First-principles data

When an AlZnSbTe(11-20) slab (R3m) (slab thickness = 8.7 Å) is calculated with HSE06, the CBM depth below vacuum is 3.55 eV.
When an Ir2LaSrGe4(010) slab (Amm2) (slab thickness = 6.6 Å) is calculated with PET-OMAD-S (machine-learned potential), the surface energy per unit area is 1.03 J/m^2.
We ran HSE06 on Pb substituting for Rh in L12 TaRh3 (Pm-3m) (1 in 24) and found that its substitutional energy is 1.88 eV.
We ran optB86b-vdW on Ba2Pd4SbS7 (P1) (far pair) (remark: doubtful) and found that its net magnetic moment of the simulation cell (spin only) is 0.332 Bohr magnetons and its largest local magnetic moment (spin contribution) is 0.076 Bohr magnetons.
We ran r2SCAN+SOC on GaNiRu2Sc4 (R-3m) and found that its DOS within ~0.4 eV of E_F is 0.499 states/eV per atom.
When Pd2Ca2TeSeO12 (C2) is calculated with PBEsol, the E_form is -1.36 eV atom⁻¹.
Measurements on Fe2B (I4/mcm) find a saturation moment per atom of 1.27 μB (extrapolated to 0 K). When tetragonal Fe2B (I4/mcm) is calculated with r2SCAN+rVV10, the magnetic moment is 1.50 μB per atom.
We ran rMS-RPBEl on ZrTeS2 (Pm) and found that its calculated band-gap energy is 0.00 eV.
When a RhCoBaGe2(100) slab (I-4m2) (slab thickness = 8.1 Å) is calculated with PBEsol, the surface energy per unit area is 1.18 J/m^2.
When CoIr (Pnma) is calculated with HSE06, the DOS within ~0.2 eV of E_F is 0.429 states/eV per atom, the degree of spin polarisation around E_F is -30.71 % and the largest local magnetic moment (spin contribution) is 2.252 Bohr magnetons.
When neutral V_N (next to 4 In) in ordered In0.75Al0.25N (Pmm2) (32-atom supercell, elemental reference states) is calculated with HSE06 (remark: doubtful: it includes the strain energy of another functional's geometry), the formation energy is 1.88 eV.
When Fe substituting for Sn in Zn2SnSiN4 (I-4) (1 in 5) is calculated with MACE-MPA-0 (machine-learned potential), the substitutional energy is 0.96 eV.
We ran optB88-vdW on Ge_Si (next to 2 Ni) in NiPt2HfSi4 (Pm) (sublattice concentration 1/16) (remark: doubtful: it includes the strain energy of another functional's geometry) and found that its substitutional energy is 0.24 eV.
We ran HSE06 on N_O in sodalite-type zinc(II) oxide (sublattice concentration 1/12) and found that its calculated energy separation between the highest filled and lowest empty states is 1.526 eV, its net magnetic moment of the simulation cell (spin only) is 1 Bohr magnetons and its largest local magnetic moment (spin contribution) is 0.417 Bohr magnetons.
When the (110) surface of V2Sn (I4/mmm) (9.1 Å film) is calculated with r2SCAN, the DOS within ~0.2 eV of E_F is 1.190 states/eV per atom.
We ran PBEsol+SOC on the (101) surface of U2O2Te (I4/mmm) (11.1 Å film) (remark: doubtful) and found that its work function Φ is 2.45 eV.